Computed values

Task: estimate the PBEsol result for GaAl2As3 (Pmn21, #31).
Answer: directionally averaged hole effective mass (harmonic mean) 0.216 m_e, Voigt–Reuss–Hill shear modulus 40.11 GPa, Hill-averaged Young's modulus 101.5 GPa, isotropic Poisson ratio (VRH) 0.265 and Vickers hardness predicted by an empirical model 6.056 GPa

Task: estimate the LDA result for a sheet of BeTlSbCl6 (P3) (1 layer).
Answer: directionally averaged hole effective mass (harmonic mean) 2.425 m_e

Q: What does PBEsol give for ThTlTe2Br (P21/m, #11)?
A: The directionally averaged hole effective mass (harmonic mean) is 0.543 m_e, the Voigt–Reuss–Hill shear modulus is 9.93 GPa, the Hill-averaged Young's modulus is 25.72 GPa, the isotropic Poisson ratio (VRH) is 0.295 and the polycrystalline longitudinal elastic wave velocity vl is 2.251 km s⁻¹.

Task: estimate the WC result for Cs2Ga2AsPO (Cm) (remark: doubtful).
Answer: directionally averaged hole effective mass (harmonic mean) 0.576 m_e